DFT results

Compound & Space group & Theory & Free f ion's effective moment at 300 K [μB] \\
\hline
intermetallic Sm2Mg5Ni2Cd & C2/m & the free ion's multiplets & 1.6 \\
B$_4$EuRe & Cmmm, #65 & the free ion's multiplets & 3.1 \\
CsEuO$_3$Zn & Cmcm, #63 & the free ion's multiplets & 3.1 \\
EuBiO2Br2 & P4mm & the free ion's multiplets & 3.1 \\
NaEuAlNbO6 & Cm & the free ion's multiplets & 3.1 \\
Bi$_2$ClEuO$_4$ & P4/mmm, #123 & the free ion's multiplets & 3.1 \\
NaEuMo2O8 & P-3m1 & the free ion's multiplets & 3.1 \\
EuNaO$_5$S & Cmme, #67 & the free ion's multiplets & 3.1 \\
EuLi$_2$O$_4$Si & I-42m, #121 & the free ion's multiplets & 7.9 \\
B$_6$Ce$_5$Fe$_2$ & R-3m, #166 & the free ion's multiplets & 2.6 \\
EuS$_3$Te & R3c, #161 & the free ion's multiplets & 7.9 \\
Sm3SnC & Pm-3m & the free ion's multiplets & 1.6 \\
Pd$_2$Pt$_{13}$Th$_3$U$_2$ & P4/mmm, #123 & the free ion's multiplets & 3.7 \\
Os$_2$PaSi$_2$ & I4/mmm, #139 & the free ion's multiplets & 2.5 \\
Hg$_6$Si$_2$Sm$_7$ & I4/mmm, #139 & the free ion's multiplets & 1.6 \\
EuF$_5$Ga & P2$_1$, #4 & the free ion's multiplets & 7.9 \\
Ni$_3$Si$_6$U$_2$ & Cmmm, #65 & the free ion's multiplets & 3.7 \\
Cu$_2$GdPtZn$_2$ & Imm2, #44 & the free ion's multiplets & 7.9 \\
Al$_2$La$_3$Sm & Fmm2, #42 & the free ion's multiplets & 1.6 \\
Li$_3$SmTl$_4$ & Cmcm, #63 & the free ion's multiplets & 1.6 \\
Ge$_2$Ir$_2$Np & P4/nmm, #129 & the free ion's multiplets & 2.9 \\
BiSbSm$_2$Y$_2$ & I4mm, #107 & the free ion's multiplets & 1.6 \\
NaO$_2$Yb & R-3m, #166 & the free ion's multiplets & 4.5 \\
BrEu$_2$N & P6$_3$/mmc, #194 & the free ion's multiplets & 7.9 \\